## bare TiN(100), Si atom (in Cl2Si; bonded to 2 Cl, and to N and Ti of the surface) of the adsorbed product of the step SiCl3* → SiCl2* + Cl* (earlier: Si2Cl6 dissociates at its bond to SiCl3; SiCl3 = trichlorosilyl), coverage 0.86 per nm²
r²SCAN+rVV10 results
remark: the program warned about the relaxation's electronic state; the product may have lower forms
Si-Cl bond distance: 2.14 Å
Si–N(surf) bond length: 1.82 Å
Si–Ti(surf) bond length: 2.46 Å
Δz above the uppermost heavy atom of the adsorbate-free surface: 1.8 Å